Relaxed structures from a DFT study of Mo on Si's site at the C core of the Frank partial of vacancy type in SiC (P63mc)

They can include metastable forms and reference structures, such as a clean host or a free molecule. Learned potentials proposed many of the starting structures, and made any amorphous part.

The defect in the dipole's cell (C360MoSi359, charge -2), relaxed in r2SCAN:
720
Lattice="15.9459 -19.0004 0.0069 16.0182 19.0004 0.1043 0 0 12.3107" pbc="T T T"
C 15.936 -9.072 0.031
C 14.194 -6.485 0.043
Si 24.798 -8.034 0.065
C 19.48 -6.547 0.058
Si 15.982 -5.927 0.055
Si 21.236 -5.86 0.063
C 16.029 -4.058 0.077
C 21.252 -4 0.073
C 10.7 -3.7 0.055
Si 17.796 -3.433 0.078
Si 12.542 -3.329 0.081
C 17.87 -1.564 0.096
C 12.674 -1.502 0.141
Si 16.135 -0.931 0.111
Si 21.353 -0.898 0.088
C 16.113 0.932 0.125
C 21.241 0.919 0.11
Si 19.529 1.544 0.107
Si 14.383 1.551 0.15
C 8.984 2.918 0.066
C 14.292 3.412 0.117
C 19.491 3.419 0.098
Si 10.729 3.743 0.106
Si 21.26 3.966 0.094
Si 16.034 4.055 0.106
C 10.69 5.607 0.087
Si 7.119 5.749 0.055
C 21.281 5.84 0.089
C 16.011 5.93 0.093
Si 12.459 6.378 0.091
Si 17.776 6.565 0.09
C 7.129 7.655 0.058
C 12.469 8.256 0.081
C 17.768 8.46 0.082
Si 10.661 8.688 0.075
Si 15.993 9.076 0.082
C 10.662 10.567 0.066
Si 10.963 -0.837 0.193
Mo 8.778 0.847 0.18
C 10.966 0.937 0.212
Si 6.205 0.153 1.38
C 16.784 -16.756 1.508
C 18.621 -14.203 1.539
C 13.24 -14.034 1.529
Si 15.033 -13.489 1.535
C 9.734 -11.097 1.535
Si 13.288 -10.821 1.548
C 7.943 -8.39 1.518
Si 11.512 -8.146 1.547
C 6.151 -5.688 1.501
Si 7.954 -5.236 1.493
C 7.971 -3.335 1.463
C 2.6 -2.92 1.486
Si 4.416 -2.332 1.472
C 4.388 -0.38 1.453
Si 0.776 0.319 1.479
C 6.34 2.264 1.507
Si 2.662 2.872 1.503
Si 20.408 -13.52 1.557
C 15.046 -11.568 1.553
C 20.403 -11.59 1.576
Si 18.609 -10.996 1.567
C 18.599 -9.097 1.579
C 13.266 -8.926 1.559
C 23.925 -8.747 1.601
Si 16.83 -8.455 1.575
Si 22.119 -8.302 1.593
C 16.843 -6.567 1.591
C 22.117 -6.438 1.601
C 11.515 -6.261 1.559
Si 18.611 -5.933 1.598
Si 13.336 -5.828 1.583
Si 23.865 -5.702 1.604
C 18.646 -4.064 1.613
C 13.391 -3.978 1.614
C 23.842 -3.888 1.608
Si 15.179 -3.413 1.618
Si 20.399 -3.398 1.614
Si 9.792 -3.025 1.6
Si 25.486 -2.953 1.608
C 29.107 -2.935 1.607
C 15.266 -1.549 1.646
C 20.487 -1.545 1.626
Si 24.22 -1.066 1.607
Si 18.734 -0.931 1.633
C 30.894 -0.308 1.6
C 25.293 0.466 1.593
Si 27.188 0.527 1.604
C 18.675 0.929 1.646
C 27.377 2.524 1.617
Si 29.188 3.024 1.619
Si 8.044 3.304 1.616
C 22.101 3.35 1.632
C 16.894 3.44 1.644
Si 23.887 3.783 1.618
Si 13.403 3.987 1.65
Si 18.648 4.049 1.637
C 8.029 5.22 1.605
C 23.939 5.643 1.623
C 13.369 5.841 1.633
C 18.643 5.929 1.63
Si 25.758 5.997 1.63
Si 9.78 6.099 1.621
Si 15.127 6.535 1.63
Si 20.424 6.494 1.627
C 9.798 7.983 1.614
Si 7.983 8.377 1.599
C 15.122 8.422 1.622
C 20.419 8.384 1.622
Si 23.995 8.715 1.627
Si 13.33 8.944 1.619
Si 18.657 9.067 1.621
C 13.317 10.843 1.611
C 18.638 10.967 1.613
Si 11.508 11.307 1.605
Si 22.197 11.404 1.617
Si 16.854 11.627 1.612
C 11.492 13.219 1.602
C 16.83 13.546 1.605
Si 13.211 14.093 1.603
Si 18.623 14.159 1.602
Si 14.963 16.754 1.597
C 9.876 -1.186 1.741
Si 13.539 -0.907 1.673
C 13.531 0.933 1.687
Si 11.77 1.501 1.728
Si 22.198 1.48 1.652
Si 16.953 1.562 1.655
C 11.666 3.321 1.658
C 8.661 -0.16 2.128
C 7.21 -0.623 2.738
C 8.826 -5.956 3.043
Si 5.294 -4.97 3.035
C 5.312 -3.038 3.013
Si 7.138 -2.549 2.967
C 1.687 -0.332 3.02
Si 3.512 0.293 2.996
C 3.579 2.23 3.038
C 14.047 -16.692 3.051
Si 15.872 -16.101 3.052
C 15.918 -14.173 3.072
Si 17.714 -13.558 3.08
Si 12.385 -13.298 3.071
C 17.72 -11.637 3.1
C 12.389 -11.38 3.084
Si 15.944 -10.969 3.096
Si 21.266 -10.884 3.121
Si 10.638 -10.572 3.076
C 15.936 -9.072 3.109
C 21.253 -8.997 3.127
C 10.6 -8.676 3.081
Si 14.178 -8.364 3.102
Si 19.474 -8.433 3.122
Si 24.798 -8.034 3.142
Si 8.844 -7.856 3.058
C 14.194 -6.485 3.118
C 19.481 -6.548 3.135
C 24.798 -6.167 3.144
Si 15.982 -5.927 3.13
Si 21.237 -5.86 3.14
Si 10.654 -5.574 3.099
Si 26.516 -5.251 3.147
C 21.253 -4 3.15
C 10.697 -3.708 3.135
Si 22.992 -3.305 3.147
C 26.488 -3.328 3.147
Si 28.155 -2.323 3.146
C 23.153 -1.42 3.148
C 28.079 -0.271 3.144
Si 29.956 0.352 3.144
Si 24.455 1.261 3.126
Si 5.4 2.901 3.054
C 5.384 4.868 3.089
Si 7.118 5.746 3.135
C 7.128 7.654 3.136
C 10.662 10.566 3.144
Si 14.171 11.554 3.149
C 14.141 13.492 3.144
C 19.513 13.49 3.143
Si 15.919 14.184 3.143
C 15.892 16.11 3.137
Si 17.707 16.742 3.13
C 16.029 -4.058 3.151
Si 17.796 -3.433 3.153
Si 12.54 -3.333 3.154
C 17.868 -1.563 3.169
C 12.665 -1.505 3.209
Si 16.132 -0.93 3.18
Si 21.355 -0.898 3.164
C 16.107 0.934 3.192
C 21.244 0.919 3.185
Si 19.533 1.544 3.181
Si 14.374 1.553 3.211
C 8.982 2.867 3.179
C 24.713 3.101 3.154
Si 26.544 3.318 3.158
C 14.289 3.413 3.19
C 19.493 3.42 3.175
Si 10.73 3.749 3.191
Si 21.261 3.967 3.171
Si 16.034 4.056 3.18
C 26.61 5.252 3.168
C 10.688 5.607 3.168
C 21.281 5.841 3.166
C 16.01 5.931 3.17
Si 23.081 6.316 3.163
Si 12.459 6.378 3.169
Si 17.776 6.565 3.167
C 23.079 8.199 3.165
C 12.468 8.256 3.16
C 17.768 8.46 3.161
Si 10.66 8.687 3.152
Si 21.323 8.944 3.162
Si 15.993 9.075 3.16
C 21.3 10.837 3.157
C 15.971 10.978 3.152
Si 19.532 11.573 3.152
Si 10.948 -0.864 3.251
C 11.014 0.92 3.307
Si 9.198 1.023 3.439
Si 6.34 0.199 4.362
C 7.987 -3.335 4.528
Si 4.439 -2.32 4.542
C 4.476 -0.368 4.484
C 16.783 -16.755 4.588
C 18.62 -14.201 4.617
C 13.24 -14.034 4.607
Si 15.033 -13.488 4.613
Si 20.406 -13.52 4.635
C 15.046 -11.568 4.631
C 9.734 -11.098 4.613
Si 18.609 -10.996 4.644
Si 13.288 -10.821 4.626
C 13.267 -8.927 4.636
C 7.944 -8.391 4.598
Si 11.513 -8.147 4.625
C 11.517 -6.263 4.636
C 6.157 -5.685 4.578
Si 7.963 -5.237 4.569
C 2.615 -2.911 4.562
Si 0.772 0.32 4.564
C 6.348 2.277 4.579
Si 2.661 2.875 4.582
C 20.403 -11.589 4.654
C 18.599 -9.097 4.656
C 23.924 -8.745 4.678
Si 16.83 -8.455 4.652
Si 22.118 -8.302 4.67
C 16.844 -6.567 4.666
C 22.116 -6.437 4.678
Si 18.611 -5.934 4.674
Si 13.338 -5.83 4.658
Si 23.864 -5.702 4.682
C 18.647 -4.065 4.688
C 13.395 -3.98 4.687
C 23.841 -3.888 4.686
Si 15.183 -3.415 4.692
Si 20.4 -3.398 4.69
Si 9.808 -3.015 4.678
Si 25.486 -2.952 4.687
C 29.106 -2.934 4.686
C 15.272 -1.551 4.718
C 20.49 -1.545 4.701
Si 24.219 -1.066 4.685
Si 13.546 -0.911 4.74
Si 18.738 -0.931 4.705
C 30.891 -0.308 4.683
C 25.292 0.466 4.671
Si 27.187 0.527 4.683
C 18.679 0.929 4.717
Si 22.196 1.48 4.731
Si 16.958 1.563 4.722
C 27.377 2.524 4.695
Si 29.187 3.025 4.698
Si 8.034 3.308 4.696
C 11.679 3.326 4.735
C 22.1 3.35 4.71
C 16.896 3.441 4.717
Si 23.887 3.783 4.696
Si 13.413 3.994 4.726
Si 18.65 4.049 4.713
C 8.03 5.219 4.685
C 23.938 5.643 4.701
C 13.373 5.845 4.71
C 18.644 5.929 4.707
Si 25.758 5.997 4.708
Si 9.778 6.103 4.7
Si 15.13 6.537 4.708
Si 20.424 6.494 4.705
C 9.798 7.985 4.692
Si 7.983 8.379 4.676
C 15.123 8.424 4.7
C 20.419 8.383 4.702
Si 23.995 8.715 4.705
Si 13.33 8.945 4.697
Si 18.658 9.069 4.699
C 13.317 10.844 4.689
C 18.639 10.969 4.694
Si 11.508 11.307 4.683
Si 22.199 11.404 4.695
Si 16.855 11.629 4.69
C 11.492 13.22 4.68
C 16.834 13.55 4.683
Si 13.211 14.094 4.682
Si 18.629 14.165 4.679
Si 14.963 16.755 4.677
C 9.937 -1.179 4.833
C 13.56 0.93 4.762
Si 11.823 1.511 4.809
C 8.757 -0.08 5.122
C 7.284 -0.569 5.746
Si 7.177 -2.517 6.022
C 14.047 -16.691 6.13
Si 15.872 -16.1 6.131
C 15.918 -14.172 6.15
Si 12.385 -13.297 6.148
Si 8.846 -7.853 6.136
C 8.832 -5.952 6.121
Si 5.308 -4.954 6.111
C 5.342 -3.01 6.086
C 1.72 -0.327 6.087
Si 3.567 0.299 6.053
C 3.59 2.234 6.112
Si 5.407 2.904 6.125
Si 17.714 -13.557 6.158
C 17.72 -11.637 6.178
C 12.389 -11.379 6.162
Si 15.944 -10.969 6.173
Si 21.265 -10.882 6.199
Si 10.638 -10.572 6.154
C 15.937 -9.072 6.186
C 21.252 -8.996 6.205
C 10.601 -8.677 6.159
Si 14.179 -8.365 6.179
Si 19.473 -8.432 6.2
Si 24.798 -8.032 6.22
C 14.196 -6.487 6.194
C 19.479 -6.546 6.212
C 24.798 -6.166 6.221
Si 15.983 -5.928 6.206
Si 21.236 -5.859 6.218
Si 10.66 -5.572 6.175
Si 26.516 -5.251 6.225
C 16.033 -4.06 6.225
C 21.251 -4 6.228
C 10.71 -3.706 6.21
Si 17.8 -3.434 6.229
Si 12.552 -3.334 6.229
Si 22.991 -3.304 6.225
C 26.488 -3.327 6.226
Si 28.155 -2.322 6.225
C 17.879 -1.565 6.242
C 23.151 -1.419 6.226
Si 16.148 -0.932 6.25
Si 21.353 -0.899 6.242
C 28.078 -0.27 6.223
Si 29.956 0.353 6.223
Si 24.454 1.261 6.204
C 24.713 3.101 6.232
Si 26.544 3.318 6.236
Si 21.26 3.966 6.249
C 5.386 4.87 6.165
C 26.61 5.252 6.246
C 10.691 5.613 6.244
Si 7.117 5.753 6.21
C 21.281 5.841 6.244
C 16.014 5.933 6.247
Si 23.081 6.317 6.241
Si 12.463 6.382 6.247
Si 17.779 6.567 6.245
C 7.128 7.658 6.212
C 23.079 8.2 6.244
C 12.469 8.258 6.238
C 17.77 8.461 6.239
Si 10.661 8.689 6.23
Si 21.324 8.946 6.24
Si 15.995 9.078 6.237
C 10.662 10.568 6.221
C 21.303 10.841 6.235
C 15.973 10.981 6.23
Si 14.173 11.556 6.227
Si 19.537 11.58 6.23
C 14.144 13.495 6.221
C 19.525 13.502 6.22
Si 15.924 14.188 6.221
C 15.901 16.115 6.215
Si 17.722 16.748 6.206
C 12.699 -1.508 6.287
Si 10.992 -0.86 6.324
C 16.132 0.932 6.262
C 21.241 0.919 6.264
Si 19.529 1.543 6.259
Si 14.411 1.556 6.277
C 8.995 2.87 6.254
C 14.301 3.416 6.263
C 19.491 3.419 6.253
Si 10.743 3.757 6.266
Si 16.042 4.058 6.256
C 11.059 0.929 6.378
Si 9.239 1.031 6.511
Si 6.378 0.237 7.449
Si 7.97 -5.222 7.645
C 8.004 -3.312 7.602
C 2.63 -2.902 7.639
Si 4.46 -2.306 7.617
C 4.51 -0.357 7.558
Si 0.79 0.321 7.635
C 16.788 -16.753 7.664
C 18.622 -14.202 7.694
C 13.24 -14.033 7.685
Si 15.033 -13.488 7.691
Si 20.407 -13.519 7.712
C 15.046 -11.567 7.709
C 20.403 -11.589 7.731
C 9.734 -11.097 7.691
Si 18.609 -10.995 7.722
Si 13.288 -10.821 7.704
C 18.598 -9.096 7.734
C 13.267 -8.927 7.714
Si 16.83 -8.455 7.73
C 7.946 -8.386 7.676
Si 22.117 -8.3 7.748
Si 11.514 -8.148 7.702
C 16.843 -6.566 7.745
C 11.52 -6.265 7.712
Si 13.341 -5.833 7.734
C 6.165 -5.673 7.655
C 25.291 0.467 7.749
C 6.363 2.29 7.657
Si 2.667 2.874 7.658
C 23.924 -8.743 7.756
C 22.116 -6.436 7.756
Si 18.61 -5.933 7.753
Si 23.864 -5.701 7.76
C 18.645 -4.064 7.767
C 13.404 -3.985 7.761
C 23.841 -3.888 7.764
Si 15.192 -3.417 7.768
Si 20.399 -3.398 7.769
Si 9.827 -3.007 7.751
Si 25.485 -2.952 7.764
C 29.109 -2.933 7.763
C 15.305 -1.556 7.789
C 20.488 -1.545 7.781
Si 24.218 -1.066 7.763
Si 13.594 -0.911 7.803
Si 18.735 -0.932 7.786
C 30.901 -0.306 7.756
Si 27.186 0.527 7.76
C 13.617 0.93 7.82
C 18.677 0.928 7.799
Si 22.194 1.48 7.809
Si 16.956 1.561 7.807
C 27.376 2.524 7.773
Si 29.187 3.025 7.775
Si 8.045 3.326 7.762
C 11.7 3.341 7.804
C 22.099 3.349 7.788
C 16.895 3.44 7.798
Si 23.886 3.783 7.774
Si 13.429 4.003 7.801
Si 18.649 4.049 7.792
C 8.03 5.23 7.758
C 23.938 5.643 7.779
C 13.38 5.851 7.787
C 18.644 5.929 7.785
Si 25.757 5.998 7.786
Si 9.781 6.108 7.777
Si 15.135 6.541 7.785
Si 20.424 6.495 7.783
C 9.798 7.988 7.769
Si 7.982 8.383 7.752
C 15.125 8.426 7.777
C 20.419 8.385 7.779
Si 23.995 8.718 7.784
Si 13.332 8.948 7.775
Si 18.659 9.072 7.777
C 13.318 10.845 7.766
C 18.641 10.974 7.771
Si 11.508 11.309 7.761
Si 22.202 11.412 7.772
Si 16.858 11.632 7.768
C 11.492 13.221 7.757
C 16.84 13.555 7.76
Si 13.213 14.095 7.759
Si 18.637 14.173 7.757
Si 14.968 16.757 7.753
C 9.977 -1.169 7.895
Si 11.904 1.533 7.851
C 8.805 -0.058 8.162
C 7.337 -0.539 8.844
Si 7.197 -2.496 9.105
Si 3.58 0.301 9.13
C 14.048 -16.691 9.206
Si 15.874 -16.1 9.207
C 15.919 -14.172 9.227
Si 17.715 -13.558 9.236
Si 12.384 -13.297 9.226
C 12.389 -11.378 9.24
Si 10.638 -10.57 9.232
C 10.6 -8.673 9.237
Si 8.845 -7.845 9.216
C 8.831 -5.937 9.203
Si 10.664 -5.573 9.25
Si 5.315 -4.943 9.189
C 5.356 -2.995 9.165
C 1.728 -0.325 9.162
C 3.596 2.235 9.189
Si 5.411 2.903 9.204
C 5.388 4.871 9.242
C 17.72 -11.637 9.256
Si 15.944 -10.968 9.251
Si 21.263 -10.88 9.276
C 15.936 -9.072 9.264
C 21.251 -8.994 9.282
Si 14.178 -8.364 9.259
Si 19.472 -8.431 9.278
Si 24.798 -8.032 9.297
C 14.194 -6.485 9.276
C 19.479 -6.546 9.291
C 24.798 -6.166 9.299
Si 15.982 -5.927 9.287
Si 21.236 -5.859 9.296
Si 26.516 -5.25 9.302
C 16.03 -4.058 9.309
C 21.251 -3.999 9.306
C 10.721 -3.711 9.28
Si 17.798 -3.434 9.31
Si 12.567 -3.34 9.303
Si 22.991 -3.304 9.303
C 26.489 -3.327 9.303
Si 28.156 -2.322 9.301
C 17.875 -1.565 9.328
C 12.765 -1.521 9.342
C 23.151 -1.419 9.305
Si 11.095 -0.856 9.337
Si 16.141 -0.933 9.34
Si 21.352 -0.899 9.321
C 28.08 -0.27 9.298
Si 29.959 0.353 9.297
C 21.24 0.919 9.343
Si 24.453 1.261 9.282
Si 19.528 1.543 9.34
C 9.022 2.906 9.315
C 24.713 3.101 9.309
Si 26.544 3.319 9.314
C 14.296 3.413 9.347
C 19.49 3.419 9.332
Si 10.767 3.772 9.341
Si 21.26 3.966 9.327
Si 16.038 4.056 9.338
C 26.61 5.253 9.324
C 10.699 5.62 9.32
Si 7.114 5.761 9.284
C 21.281 5.84 9.322
C 16.013 5.931 9.326
Si 23.081 6.317 9.319
Si 12.468 6.385 9.324
Si 17.778 6.566 9.323
C 7.126 7.664 9.287
C 23.079 8.201 9.321
C 12.471 8.26 9.315
C 17.769 8.461 9.316
Si 10.662 8.69 9.308
Si 21.324 8.949 9.317
Si 15.994 9.078 9.315
C 10.663 10.568 9.299
C 21.305 10.846 9.312
C 15.973 10.982 9.307
Si 14.173 11.557 9.304
Si 19.539 11.584 9.308
C 14.145 13.496 9.298
C 19.53 13.508 9.298
Si 15.925 14.189 9.297
C 15.903 16.117 9.29
Si 17.726 16.75 9.281
C 11.179 0.937 9.389
C 16.122 0.93 9.354
Si 9.404 1.121 9.45
Si 14.397 1.551 9.374
C 4.504 -0.358 10.644
Si 6.401 0.231 10.609
C 16.788 -16.755 10.74
C 6.165 -5.667 10.734
Si 7.967 -5.203 10.732
C 8.002 -3.267 10.704
C 2.625 -2.904 10.715
Si 4.454 -2.308 10.699
Si 0.785 0.32 10.708
C 6.367 2.3 10.741
Si 2.667 2.873 10.735
C 18.623 -14.203 10.771
C 13.24 -14.034 10.762
Si 15.034 -13.488 10.769
Si 20.409 -13.52 10.79
C 15.046 -11.567 10.786
C 20.404 -11.589 10.809
C 9.734 -11.096 10.768
Si 18.609 -10.996 10.8
Si 13.288 -10.82 10.782
C 18.598 -9.096 10.812
C 13.267 -8.926 10.793
C 23.924 -8.745 10.834
Si 16.83 -8.455 10.808
C 7.945 -8.386 10.752
Si 22.118 -8.301 10.826
Si 11.513 -8.145 10.781
C 16.843 -6.566 10.824
C 22.116 -6.437 10.834
C 11.517 -6.261 10.793
Si 18.61 -5.933 10.831
Si 13.338 -5.829 10.817
Si 23.864 -5.702 10.837
C 18.645 -4.064 10.847
C 23.841 -3.888 10.841
Si 20.399 -3.398 10.847
Si 9.841 -3.018 10.813
Si 25.485 -2.952 10.842
C 29.109 -2.933 10.839
Si 24.218 -1.066 10.84
C 30.899 -0.307 10.831
C 25.292 0.467 10.826
Si 27.187 0.527 10.837
C 27.377 2.524 10.85
Si 8.049 3.337 10.83
C 8.027 5.24 10.825
C 9.799 7.988 10.846
Si 7.983 8.38 10.831
C 13.317 10.845 10.844
C 18.64 10.971 10.845
Si 11.508 11.308 10.838
Si 22.204 11.415 10.85
Si 16.857 11.631 10.845
C 11.492 13.22 10.835
C 16.838 13.553 10.837
Si 13.212 14.095 10.836
Si 18.634 14.171 10.834
Si 14.966 16.756 10.828
C 13.396 -3.978 10.85
Si 15.186 -3.415 10.853
C 15.282 -1.553 10.884
C 20.487 -1.545 10.86
C 10.091 -1.193 10.869
Si 13.56 -0.911 10.908
Si 18.735 -0.932 10.868
C 9.198 -0.031 10.908
C 13.574 0.928 10.93
C 18.675 0.928 10.881
Si 22.195 1.48 10.886
Si 16.953 1.561 10.891
Si 29.188 3.025 10.852
C 11.684 3.325 10.893
C 22.1 3.35 10.865
C 16.893 3.439 10.878
Si 23.887 3.783 10.852
Si 13.416 3.991 10.886
Si 18.648 4.048 10.871
C 23.938 5.643 10.856
C 13.375 5.844 10.866
C 18.643 5.929 10.863
Si 25.757 5.998 10.864
Si 9.782 6.107 10.855
Si 15.131 6.537 10.864
Si 20.424 6.495 10.86
C 15.124 8.424 10.854
C 20.419 8.384 10.855
Si 23.995 8.717 10.86
Si 13.331 8.947 10.853
Si 18.658 9.07 10.853
Si 11.835 1.506 10.98
C 5.318 -3.026 12.249
Si 7.139 -2.485 12.236
C 7.03 -0.545 12.19
C 1.708 -0.33 12.238
Si 3.548 0.295 12.211
C 14.048 -16.691 12.283
Si 15.873 -16.101 12.284
C 15.919 -14.173 12.304
Si 17.715 -13.558 12.313
Si 12.385 -13.297 12.303
C 17.72 -11.637 12.333
C 12.389 -11.379 12.317
Si 15.944 -10.969 12.329
Si 10.638 -10.571 12.309
C 10.6 -8.674 12.315
Si 14.178 -8.363 12.336
Si 8.844 -7.85 12.291
C 8.827 -5.946 12.278
Si 10.655 -5.57 12.331
Si 5.297 -4.957 12.269
C 3.589 2.231 12.268
Si 5.406 2.904 12.287
C 5.386 4.869 12.322
Si 21.266 -10.884 12.354
C 21.252 -8.997 12.36
Si 19.474 -8.432 12.355
C 24.799 -6.167 12.376
Si 26.516 -5.251 12.38
Si 22.991 -3.304 12.38
C 26.489 -3.328 12.38
Si 28.155 -2.323 12.378
C 23.152 -1.419 12.382
C 28.079 -0.27 12.375
Si 29.958 0.352 12.374
Si 24.454 1.261 12.36
C 24.713 3.101 12.387
Si 26.544 3.319 12.391
C 26.61 5.252 12.401
Si 23.081 6.317 12.396
C 23.078 8.2 12.397
Si 21.323 8.946 12.393
C 21.302 10.842 12.386
C 15.972 10.979 12.384
Si 14.172 11.555 12.382
Si 19.534 11.577 12.385
C 14.143 13.493 12.376
C 19.517 13.495 12.376
Si 15.921 14.185 12.374
C 15.896 16.113 12.367
Si 17.715 16.744 12.357
